ωB97M-V/SMD//B3LYP-D4 run on first transition state in the aqueous cleavage of the Si-O bond of Si(NH2)3-OSiH3 (a cluster model of silicon oxynitride) by H2PO4⁻, 3 further explicit waters, etchant at 1 mol/L, associative path; at this point: Si-O forms and H transfer finished: Wiberg bond index (WBI) for the Si-O bond to the departing group = 0.68, q_IAO(central Si) = 1.80 e, intrinsic atomic orbital (IAO) charge of the departing oxygen = -1.02 e, Wiberg bond index of the forming Si–O bond = 0.19
DFT-HSE06 run on interstitial oxygen in amorphous gallium zinc oxide (Ga:Zn = 1:5), at the position where it settles into a peroxide moiety at charge 0, one O threefold coordinated by Zn at 2.02, 2.03 and 2.10 Å, the other twofold at 1.96 and 2.16 Å (remark: a learned potential made the glass; not checked against measurements, and a related check on crystals missed; one site in one model; a lower form exists; includes a lasting rearrangement of the glass) finished: E(2-/0) - E_VBM = 1.41 eV
PBEsol + non-self-consistent spin-orbit coupling on rescaled r2SCAN geometries run on Os (space group P63/mmc, #194), self-supporting film (orientation (0001), thickness 0.65 nm), slab of 3 atomic layers, ordered Cl adlayer (7.7 atoms/nm²) on the top surface, 300 K, transport along [11-20] (remark: not checked against measurements; the adsorbed atoms are so close that they probably repel and overlap) finished: ballistic conductance per unit width for a Fermi level shift of -0.2 eV = 8.93 G₀/nm, ballistic conductance per unit width for a Fermi level shift of -0.1 eV = 8.47 G₀/nm, ballistic conductance per unit width for a Fermi level shift of +0.1 eV = 8.93 G₀/nm, ballistic conductance per unit width for a Fermi level shift of +0.2 eV = 9.18 G₀/nm
DFT-HSE06 run on α-quartz SiO2, magnesium on the silicon site neighboring interstitial lithium, charge +1, spin 1, about C2 symmetry, nucleus: Si with 4 O at 1.60 to 1.64 Å, 3.3 Å from the atom with the most spin, mean of 2 alike (remark: the ground state is unsure; the isotropic part lacks core polarization) finished: ²⁹Si principal hyperfine coupling constant (smallest in magnitude) = 0.08 MHz, intermediate-magnitude principal value of the ²⁹Si hyperfine tensor = 0.83 MHz, largest-magnitude principal value of the ²⁹Si hyperfine tensor = 0.90 MHz
RPBE//rev-vdW-DF2 run on the reaction SiH2I2* → SiHI2* + H* on Si-terminated TaSi2(10-12) precovered with 7.9 CH3O per nm², 1.53 nm² cell (remark: the layer has a lower arrangement that the search missed; the surface itself rearranges; counts from the reactant's rearranged layer; the top may be too high, as its layer is in a higher form than the reactant's; the search may have missed a lower arrangement of the layer; may include a further rebuilding of the surface; it binds differently on the clean surface; the clean surface's value is doubtful) finished: ΔΔE_TS (covered − clean, each vs. gas phase) = 3.03 eV
a collision-limit estimate on CCSD(T)//PBE0-D3(BJ) run on gas-phase reaction [AlMe2Et]2 → 2 AlMe2Et (remark: not checked against measurements; at the collision or kT/h limit) finished: maximum possible log10 k∞ at 300 °C, k∞ in s⁻¹ = 13.1
HSE06 ΔSCF run on SiO2 on the (001) surface of Si0.75Ge0.25 constrained in plane to the silicon lattice, Si atom (bonded to 3 Si at 2.33 to 2.34 Å and 1 Ge at 2.37 Å; 2.6 Å from the defect's centre; 8.9 Å into the Si0.75Ge0.25 from the interface) at interstitial H (charge -1; 8.9 Å into the Si0.75Ge0.25 from the interface) in a stack (remark: atoms' shifts narrowly missed their lab check; one small model of the interface; the alloy is an ordered stand-in; the frozen core made Si's shifts 12% too large in test molecules) finished: Si 2p core-level shift (CLS) referenced to the same atom in the defect-free cell = -0.55 eV
DFT-PBEsol run on β-Si3N4(10-10) with surface densities of 4.5 nm⁻² for NH2 and 4.5 nm⁻² for NH, band of the N-H stretch of weakly hydrogen-bonded NH bonded to Hf and Si (one mode per cell) at the reacting site after the step N-H* + Hf(NMe2)4 → N-Hf(NMe2)3* + HNMe2, cell covering 1.3 square nanometres (remark: the product may have lower forms) finished: ⟨d⟩ of the stretching bonds = 1.027 Å
HSE06 on r2SCAN geometries run on amorphous Ga-Zn-O with Ga:Zn = 2:1, Ga atom (bonded to 4 O at 1.83 to 1.95 Å), pristine structure from quench run 8 (remark: such values missed their lab check; a learned potential made the glass) finished: nuclear quadrupole coupling constant C_Q of ⁷¹Ga = 26.7 MHz
transition-state theory on PBEsol with r2SCAN+rVV10's prefactor run on atomic V on single-layer graphene (isolated adatom) (remark: the same calculation in r2SCAN+rVV10 missed its lab check on barriers; a closer site of lower spin may have been missed) finished: k_hop per path along the easiest direction (T = 25 °C) = 1e+06 s⁻¹, k_hop per path along the easiest direction (T = 100 °C) = 1.8e+07 s⁻¹, k_hop per path along the easiest direction (T = 250 °C) = 4.8e+08 s⁻¹, k_hop per path along the easiest direction (T = 400 °C) = 2.9e+09 s⁻¹
DFT-r2SCAN run on CuAu-type InGaAs2, beryllium on the gallium site neighboring silicon on the indium site, ordered model with indium and gallium on alternate (001) planes (actual alloy mostly disordered), defect charge 0 (remark: such values missed their lab check; one k-point can split like atoms by about 0.3 eV) finished: ΔE_B(As 3d) w.r.t. perfect bulk (initial-state approx., 1 atom, 1.3 Å from defect center) = 0.18 eV, initial-state ΔE_B(As 3d), defective minus perfect crystal, for a single atom 3.1 Å from the defect centre (lower signed value of 2 site types there) = -0.26 eV, As 3d BE(defective) − BE(pristine), initial state only, single atom, higher-valued of 2 kinds of site at 3.1 Å from the defect centre = 0.39 eV, initial-state ΔE_B(As 3d), defective minus perfect crystal, for a single atom 3.2 Å from the defect centre (lower signed value of 2 site types there) = -0.28 eV, As 3d BE(defective) − BE(pristine), initial state only, single atom, higher-valued of 2 kinds of site at 3.2 Å from the defect centre = 0.40 eV, ΔE_B(As 3d) w.r.t. perfect bulk (initial-state approx., 1 atom, 4.1 Å from defect center) = -0.25 eV
r2SCAN on HSE06 geometries run on theta-Al2O3, hafnium on the aluminum site neighboring hafnium on the aluminum site, charge +1, spin 1/2, on the Al site with 6 O at a mean 1.93 Å and the Al site with 6 O at a mean 1.93 Å, about Cs symmetry, nucleus: Al with 6 O at 1.84 to 2.01 Å, 3.01 Å from the atom with the most spin, mean of 2 alike finished: quadrupole coupling constant C_Q(²⁷Al) = -1.68 MHz, N↑ − N↓ in the atom's Voronoi cell = 0.002 electrons
DFT-HSE06 run on zinc-blende InP (space group F-43m), P on In's site next to Si on In's site, charge +2, spin 1/2, about Cs symmetry, nucleus: Si with 4 P at 2.28 to 2.30 Å, part of the defect, 2.28 Å from the atom with the most spin (remark: the isotropic part lacks core polarization) finished: ²⁹Si Fermi contact term = -21.6 MHz, ²⁹Si anisotropic hyperfine parameter b (with A∥ = a + 2b) = -3.71 MHz
DFT-HSE06 run on Ge4Se3S (space group P-1, #2), bromine on the sulfur site, ordered alloy, chemical potentials referenced to the elemental phases (remark: not checked against measurements) finished: midgap formation energy = 0.45 eV, q minimizing the formation energy E_f(q) at E_F = E_g/2 above the VBM = 1 e, defect formation energy at the valence band maximum (q = +1) = -0.29 eV
DFT-HSE06 run on missing oxygen atom with 2 added hydrogen atoms near the Si(001)/Si4O5N2 interface, located in Si, interface 2 at a distance of 0.6 Å (remark: one site in one model; this method missed its lab check) finished: isotropic part of the 29Si hyperfine tensor at the atom with the largest spin, charge state +1 = -509.7 MHz
PBEsol on HSE06 geometries run on monoclinic HfO2 (space group P21/c, #14), niobium on the hafnium site neighboring the oxygen vacancy, charge 0, spin 1/2, on the O site with 4 Hf at a mean 2.20 Å, about C1 symmetry, nucleus: Nb with 6 O at 2.04 to 2.24 Å, part of the defect and with the most spin (remark: transition-metal guests' couplings missed their lab check; much of the isotropic part may be the PAW potential's error; the PAW potential put a test molecule's isotropic part far off; the orbital term is left out, and may be large) finished: ⁹³Nb isotropic hyperfine coupling constant = -90.4 MHz
PBE0-D3(BJ)/SMD//B3LYP-D4 run on oxidation of Si(SiH3)2F-SiH3 (a cluster analogue of silicon) at its Si-Si linkage by H2O2 plus NH3 in aqueous media, 3 more explicit waters, c(etchant) = 1 mol/L, etchant preassembled, oxidation in multiple steps (remark: this method missed its lab check) finished: largest free energy barrier at 25 °C measured from the reactants or any preceding minimum = 29.6 kJ/mol, log10 of the pseudo-first-order Eyring rate constant per bond in s⁻¹ at 25 °C and 1 mol/L preassociated etchant = 7.6
r2SCAN+rVV10 on rev-vdW-DF2 geometries run on bare (110)-oriented RuO2 surface, ordered monolayer of the alcohol C8H18O (R-OH → RO* + H*, R = octyl, H* on a surface anion), 3.4 × 10¹⁴ molecules/cm², 2 per cell (remark: this kind of calculation missed its lab check; r2SCAN+rVV10's magnetism here may be an artefact; such changes were mostly too negative; without spin, though the layer may be magnetic) finished: ΔΦ = -0.55 eV
DFT-HSE06 run on ZrSiO4 (space group I41/amd, #141), chromium on the silicon site finished: distance between Cr and its nearest neighbor O in the +2 charge state = 1.61 Å, displacement of Cr from the lattice site in charge state +2 = 0.00 Å, distance between Cr and its nearest neighbor O in the +1 charge state = 1.66 Å, displacement of Cr from the lattice site in charge state +1 = 0.00 Å, distance between Cr and its nearest neighbor O in the 0 charge state = 1.73 Å, displacement of Cr from the lattice site in charge state 0 = 0.00 Å
LAK ΔSCF on r2SCAN geometries run on low-density a-InGaZnO4 (ρ = 5.24 g/cm³), O atom (of a hydroxyl; neighbours Zn at 2.00 Å (which has 3 O), In at 2.14 Å (5 O); H at 0.963 Å; 0.96 Å from the defect) at interstitial H (charge -1; as a hydroxyl; nearest metals Zn at 2.6 Å, In at 2.7 Å, Ga at 3.4 Å, Ga at 3.5 Å and Zn at 3.6 Å) (remark: a learned potential made the glass; metals trap two of the electrons, and in HSE06 such forms are almost never as stable as charge +1; includes a lasting rearrangement of the glass; without the cell's charged background, about 0.2 eV higher per unit of positive charge) finished: O 1s core-level binding energy shift relative to the O average in the defect-free film = 1.48 eV
r2SCAN-D4/SMD//B3LYP-D4 run on attack of H3PO4(aq) that breaks the Si–N bond of Si(NH2)2(OH)-NHSiH3 (a cluster representing silicon nitride), 2 additional explicit water molecules, 1 M etchant, associative mechanism (remark: this method missed its lab check; the change with temperature is unreliable; probably overstates the barrier, as another protonated group would leave first; another path, with a much lower barrier, may be taken instead; ωB97M-V's Si-N barriers are far below those from measured etch rates) finished: log10(k_Eyring/s⁻¹) per bond at 80 °C with 1 mol/L etchant = 6.8, log10(k_Eyring/s⁻¹) per bond at 160 °C with 1 mol/L etchant = 8.0
r2SCAN+rVV10 with HSE06 band edges run on stibnite Sb2S3 (space group Pnma, #62), tantalum on the antimony site, at the 4c position, 5 × S at ⟨d⟩ = 2.70 Å (remark: a lower state may be missing; a further charge may be stable) finished: most positive thermodynamically stable charge state = 2 e
DFT-r2SCAN run on AlP (space group F-43m, #216), cleavage along the (100) plane, interlayer spacing 1.37 Å at the cut, Al termination on one face and P on the other finished: surface broken bond density D_b = 13.3 per nm², longitudinal elastic constant normal to the plane = 138 GPa
ωB97M-V/SMD//B3LYP-D4 run on Y–O bond cleavage in Y(OH)F(H2O)-OY(OH)2(H2O) (a cluster model of Y2O3) by OH⁻ in aqueous solution, extra explicit H2O: 3, etchant: 1 mol/L, reaction type: hydrolysis (remark: this method missed its lab check; the metal has fewer neighbors than in many solids, so may react far more easily than its film; the metal may hold too few waters; ωB97M-V's barriers on metals are below measured ones; forms with a further bridge, which can be much lower, were left out) finished: electronic part (gas phase) of the Gibbs activation barrier at 25 °C = 77.7 kJ/mol, contribution of implicit solvation to the free energy of activation at 25 °C = -29.3 kJ/mol, zero-point component ΔE_ZPE of the Gibbs activation energy at 25 °C = -9.9 kJ/mol, thermal enthalpy contribution to the Gibbs free energy of activation at 25 °C = 2.5 kJ/mol, activation entropy term −TΔS‡ at 25 °C = -5.8 kJ/mol